Calculated properties

LDA gives hexagonal AlN (P$\bar{6}$m2, No. 187) (remark: doubtful: it relaxed to a cell whose proportions differ from the given one's by over 8%) a lowest Γ-point phonon frequency excluding acoustic modes (imaginary reported as negative) of -293.5 1/cm.

MACE-MPA-0 (machine-learned potential) predicts that tetragonal LuLaMgO$_4$ (I4mm, No. 107) has a lowest Γ-point phonon frequency excluding acoustic modes (imaginary reported as negative) of -125.0 1/cm.

PET-OMat-S (machine-learned potential) predicts that monoclinic Ni$_2$PtNbSi$_4$ (Pm, No. 6) has a lowest Γ-point phonon frequency excluding acoustic modes (imaginary reported as negative) of 81.62 1/cm.

PBEsol+D3(BJ) predicts that tetragonal AlNaH$_4$ has a lowest Γ-point phonon frequency excluding acoustic modes (imaginary reported as negative) of 129.8 1/cm.

PET-OMAD-S (machine-learned potential) gives trigonal Zn$_3$Mg$_3$S$_5$Se (P3m1, No. 156) a lowest Γ-point phonon frequency excluding acoustic modes (imaginary reported as negative) of 13.27 1/cm.

r2SCAN gives tetragonal SrN$_2$ (I4/mmm, No. 139) a lowest Γ-point phonon frequency excluding acoustic modes (imaginary reported as negative) of 247.7 1/cm.

BLYP predicts that cubic perovskite CdRbF$_3$ (on the lattice of KCdF3) has a lowest Γ-point phonon frequency excluding acoustic modes (imaginary reported as negative) of 83.90 1/cm.

PBE+D3(BJ) gives trigonal MoSeTe (P$\bar{3}$m1, No. 164) (+2% biaxial strain in the (0001) plane) a lowest Γ-point phonon frequency excluding acoustic modes (imaginary reported as negative) of 29.45 1/cm.

MACE-MPA-0 (machine-learned potential) predicts that orthorhombic Nb$_3$HfO$_8$ (Immm, No. 71) has a lowest Γ-point phonon frequency excluding acoustic modes (imaginary reported as negative) of 69.29 1/cm.

PBE predicts that rhombohedral Mg$_2$GeSiO$_6$ (R3, No. 146) has a lowest Γ-point phonon frequency excluding acoustic modes (imaginary reported as negative) of 230.6 1/cm.

SevenNet-0 (machine-learned potential) gives tetragonal Zr$_2$CaSrO$_6$ (I$\bar{4}$2m, No. 121) a lowest Γ-point phonon frequency excluding acoustic modes (imaginary reported as negative) of -135.3 1/cm.

PBE+D3(BJ) predicts that cubic Sr$_4$GeBr$_4$ (P$\bar{4}$3m, No. 215) has a lowest Γ-point phonon frequency excluding acoustic modes (imaginary reported as negative) of 35.50 1/cm.

MACE-MPA-0+D3(BJ) (machine-learned potential) predicts that trigonal SnTiS$_4$ (P3m1, No. 156) has a lowest Γ-point phonon frequency excluding acoustic modes (imaginary reported as negative) of 32.37 1/cm.

SevenNet-0 (machine-learned potential) gives Sr2ZrSnO6 (I4/m) a lowest Γ-point phonon frequency excluding acoustic modes (imaginary reported as negative) of -84.33 1/cm.

vdW-DF2 predicts that trigonal Te (-1.5% biaxial strain in the (0001) plane) (remark: doubtful: it relaxed to a cell whose proportions differ from the given one's by over 8%) has a lowest Γ-point phonon frequency excluding acoustic modes (imaginary reported as negative) of 68.41 1/cm.

PBE predicts that orthorhombic GaInTe$_2$ (I222, No. 23) (-3% biaxial strain in the (001) plane) has a lowest Γ-point phonon frequency excluding acoustic modes (imaginary reported as negative) of -36.16 1/cm.